Computed values

At the TASK level, Cd3Zn2Te5 [I-4m2] shows an orientationally averaged effective hole mass (harmonic average) of 0.280 m0. At the PET-OMAD-S (machine-learned potential) level, TaRu₄Al₃ [P4/mmm] shows an isotropic shear modulus μ (Hill approximation) of 107.8 GPa, a Hill-averaged Young's modulus of 277.4 GPa, an elastic stiffness constant C11 of 367.6 GPa, an elastic stiffness constant C12 of 129.8 GPa, an elastic stiffness constant C13 of 150.4 GPa and an elastic stiffness constant C33 of 354.1 GPa. At the PET-MAD-S 1.6 (machine-learned potential) level, ordered Al₁.₂₅Ga₀.₇₅NAs [R3m] shows a lowest optical phonon frequency at Γ (imaginary shown as negative) of 39.10 cm^-1. At the r2SCAN level, Cd2Sn2HgTe5 [P1] shows an average DOS within approximately ±0.4 eV of the Fermi level of 0.268 states/eV per atom and an energy relative to the C2/m ordering of 0.505 meV atom⁻¹. At the r2SCAN level, Rb₂HgF₆ [Fm3̄m] (lattice parameters set to Cs₂HgF₆ values) shows a ⟨d_NN⟩ of 2.346 angstrom and a mean Rb-site bond distance (CN = 12) of 3.213 angstrom. At the PBEsol level, BaCu₂SiTe₄ [I222] shows a volume of 30 A^3/atom. At the HSE06 level, Ga₅AlN₃P₃ [P3m1] (remark: doubtful: it includes the strain energy of another functional's geometry) shows an E_f of -0.3 eV atom⁻¹. At the MS-B86bl level, Ta₂Co₃Ir [R3̄m] shows an average DOS within approximately ±0.2 eV of the Fermi level of 0.959 states/eV per atom, a DOS spin polarization near E_F of 2.48 % and a largest atomic spin magnetic moment of 1.178 Bohr magnetons. At the BLYP level, CaLaBiZrO₆ [R3] shows a volume of 16 A^3/atom. According to PBEsol, SrZrSeO₆ [P312] has an E_f of -2.2 eV atom⁻¹. According to r2SCAN, CdMn₂O₄ [Imma] has an orientationally averaged effective hole mass (harmonic average) of 0.987 m0, an isotropic shear modulus μ (Hill approximation) of 50.44 GPa, a Hill-averaged Young's modulus of 135.0 GPa, a largest atomic spin magnetic moment of 4.089 Bohr magnetons, a polycrystalline Poisson's ratio ν (Hill average) of 0.338 and an isotropic aggregate V_P of 5.979 km s⁻¹. According to PBEsol, Sr₅LaN₄ [C2/m] ((100) plane strained biaxially by -0.5%) (remark: doubtful: the average over energy may be far from the value at the Fermi level itself, and can even change the other way) has an average DOS within approximately ±0.2 eV of the Fermi level of 0.324 states/eV per atom. According to M06-2X, C₄H₁₂I₄N₂ [P1̄] has a theoretical bandgap energy of 5.1 eV. At the PET-OMat-S (machine-learned potential) level, AuCu₂GaS₄ [I4̄2m] ((001) plane strained biaxially by -1%) shows a volume of 19 A^3/atom. At the r2SCAN+D3(BJ) level, C₆H₅PO₃ [P2₁/m] (under 1 GPa) (remark: doubtful) shows an orientationally averaged effective hole mass (harmonic average) of 2.769 m0. According to HSE06, In5NAs2Sb2 [R3m] has a volume of 28 A^3/atom.